When Y4In2O (space group P21/m) is calculated with r2SCAN, the lattice parameter a is 6.366 Å, the b-axis length is 6.859 Å and the unit cell dimension c is 9.063 Å. When the neutral gallium vacancy (site 1 of 2) in Ga3AlN4 (space group Pmm2) (32-atom cell, from the pure elements) is calculated with r2SCAN+rVV10, the E_form is 7.6 eV. We ran r2SCAN on sulfur-site tellurium in BaS2 (space group C2/c) (1 in 16) and found that its ΔE_sub is 0.8 eV. We ran PBEsol on the (101) surface of Ba2Zn (space group I4/mcm) (5.5 Å film) and found that its workfunction is 2.4 eV. We ran PBEsol on the neutral hafnium vacancy in HfTiO4 (space group Pnc2) (24-atom cell) (remark: doubtful) and found that its net spin magnetization integrated over the cell is 4 Bohr magnetons and its maximum site-projected spin moment is 0.580 Bohr magnetons. We ran r2SCAN on a (11-20) thin film of La2Zr3Zn2 (about 8 Å thick (on the ordered crystal's own axes)) and found that its workfunction is 3.3 eV. When Mg2CdZnS4 (space group Cm) is calculated with PBEsol, the hole effective mass mh* harmonically averaged over directions is 0.527 m_e, the shear modulus (VRH average) is 20.05 GPa, the Young's modulus E in the Hill approximation is 54.39 GPa, the polycrystalline Poisson's ratio ν (Hill average) is 0.356 and the speed of sound (longitudinal, polycrystalline) is 5.208 km/s. We ran HSE06 on zirconium-site niobium in ZrTa2AlC2 (space group P6_3/mmc) (1 in 8) and found that its density of states within about 0.4 eV of the Fermi energy is 0.243 states/eV per atom. We ran r2SCAN on CdHgZn2Se4 (space group P1) and found that its lattice parameter a is 4.165 Å, its b-axis length is 7.205 Å and its unit cell dimension c is 7.290 Å. When the (010) surface of Hf4CN (space group Cmmm) (3.8 Å film) is calculated with LDA, the density of states within about 0.2 eV of the Fermi energy is 0.928 states/eV per atom. We ran r2SCAN on zinc-site aluminum (next to 8 Sc and 6 Zn) in Sc5FeZn4 (space group P4/mmm) (1 in 16) and found that its density of states within about 0.4 eV of the Fermi energy is 0.678 states/eV per atom. When a nanosheet of HfMoSn3Se10 (space group Cm) (1 layer) is calculated with rVV10, the ΔEf is -0.4 eV atom⁻¹. We ran MS0 on a neutral platinum antisite on the zirconium site (14-fold site) in Zr4PtCu (space group P4/mmm) (24-atom cell, from the pure elements) (remark: doubtful: it includes the strain energy of another functional's geometry) and found that its E_form is -0.1 eV. We ran PBEsol+DMFT on a (100) thin film of VGeSb (about 7 Å thick (on the ordered crystal's own axes)) and found that its largest local d moment surviving at long times in the paramagnet is 1.884 Bohr magnetons and its instantaneous d-shell moment (maximum over sites) is 2.573 Bohr magnetons. When the (100) surface of YAu (space group Cmcm) (9.2 Å film) is calculated with r2SCAN+SOC, the density of states within about 0.2 eV of the Fermi energy is 0.655 states/eV per atom. When copper-site zinc in CoAg2Cu (space group Pmm2) (1 in 8) is calculated with PBEsol, the ΔE_sub is -0.6 eV. When the (0001) surface of CoNi3Cu2 (space group P-3m1) (6.1 Å film) is calculated with HSE06 (remark: doubtful: it includes the strain energy of another functional's geometry), the surface energy per unit area is 1.6 J/m2. We ran r2SCAN on the (001) surface of KBH4 (space group P42/nmc) (16.3 Å film) and found that its CBM depth below vacuum is 0.5 eV. We ran r2SCAN on Ti substituting for Ge in Ge (space group P-3m1) (1 in 36) and found that its lattice parameter a is 4.007 Å, its unit cell dimension c is 6.621 Å, its mean distance between the dopant and its 4 nearest neighbours is 2.517 Å and its atomic volume change ΔΩ/Ω0 is 0.995 %. We ran mBEEF on SnSe (space group P2_1/m) and found that its median energy of optical transitions is 2.188 eV. When the (110) surface of Ga7Al3 (space group C2/m) (3.8 Å film) is calculated with HSE06, the calculated E_gap is 0.0 eV. When NiCu3Al (space group R3m) is calculated with OFR2, the total magnetic moment per atom is 0.0 μB/atom. We ran SCAN on Ba2Sr2SnS5 (space group Cm) (remark: doubtful) and found that its reflectance (589 nm) is 21.84 % and its imaginary refractive index (589 nm) is 1.192. When the neutral chromium vacancy in Mo3Cr (space group Pm-3n) (32-atom cell) is calculated with HSE06, the density of states within about 0.4 eV of the Fermi energy is 0.543 states/eV per atom. We ran MS-PBEl on KInSbH (space group R3m) and found that its electron effective mass is 0.07 m_e. When arsenic-site bismuth in CdSiPAs (space group I2_12_12_1) (25% Bi) is calculated with HSE06, the lattice parameter a is 5.808 Å, the b-axis length is 5.952 Å, the unit cell dimension c is 10.88 Å, the mean distance between the dopant and its 4 nearest neighbours is 2.701 Å and the atomic volume change ΔΩ/Ω0 is 4.208 %. We ran PBEsol on neutral interstitial fluorine in In4GaAl2As7 (space group R3m) (42-atom cell, from the pure elements) and found that its E_form is -2.2 eV. We ran HSE06 on the (100) surface of La3IrPt (space group C2/m) (14.2 Å film) and found that its density of states within about 0.2 eV of the Fermi energy is 0.545 states/eV per atom. We ran r2SCAN on the (100) surface of RbMgBi (space group P4/nmm) (9.9 Å film) and found that its CBM depth below vacuum is 2.5 eV. When Cd2Zn2Hg2S5Te (space group P1) is calculated with HSE06, the calculated E_gap is 1.7 eV. When the neutral hafnium vacancy (site 2 of 2) in Hf4VC5 (space group R-3m) (30-atom cell, from the pure elements) is calculated with r2SCAN+SOC (remark: doubtful: it includes the strain energy of another functional's geometry), the E_form is 8.4 eV. When germanium-site chromium in ZnGeO3 ilmenite (1 in 8) is calculated with r2SCAN, the net spin magnetization integrated over the cell is 2 Bohr magnetons and the maximum site-projected spin moment is 1.911 Bohr magnetons.